Computed values

Compound & Space group & System & Method & Remark & Calculated band gap [eV] & experimental value \\
\hline
orthorhombic TiTaRe2 & #47 & - & HSE06 & - & 0.00 & - \\
tetragonal Ti2CuPd5 & #139 & ε_biax = -3.6% in the (001) plane & PBEsol+SOC & - & 0.00 & - \\
MoF3 & R-3c & - & PBE0 & not the ground state & 4.07 & - \\
cubic Hf3N4 & - & under uniaxial strain of +3% in the [110] direction & rMGGAC & - & 1.53 & unstrained Hf3N4 (cubic Th3P4 type, I-43d): band gap = 1.8 eV (nearly direct; spectroscopy combined with theory, soft X-ray spectroscopy) \\
rhombohedral Sr2AuP & #160 & cell parameters taken from Ba2AuP & TASK & - & 1.69 & - \\
trigonal MgCdZnO3 & #164 & under uniaxial strain of -2% in the [0001] direction & r²SCAN & - & 1.79 & - \\
monoclinic ordered Mg0.5Zn0.25Cd0.25Te & #6 & +2.4% equibiaxial strain in (001), other strain components zero & PBEsol & - & 1.27 & - \\
rhombohedral In6WO12 & #148 & under uniaxial strain of -1.2% in the [0001] direction & PBE0 & - & 4.47 & - \\
SnSiO4 & Cmmm & +1.5% shear strain between [001] and [010] & LDA & - & 2.16 & - \\
BaFe2C2 & I4/mmm & -1.5% biaxial strain in the (001) plane & SOGGA & - & 0.00 & - \\
rhombohedral PbZn4S2Se3 & #160 & - & HSE06 & - & 1.34 & - \\
hexagonal La2Ni2SiAs & #187 & - & HSE06 & - & 0.00 & - \\
rhombohedral Ga7P3As2Sb2 & #160 & - & LDA & - & 0.00 & - \\
trigonal AlSnTe3 & #162 & ε_biax = +2% in the (0001) plane & LMBJ & - & 0.54 & - \\
tetragonal Cu5AuIn2 & #139 & - & WC & - & 0.00 & - \\
θ-Al2O3 & C2/m & -1.5% uniaxial strain along [010], other dimensions held & M05-2X & - & 10.38 & unstrained Al2O3 (θ, C2/m): band gap = 7.4 eV \\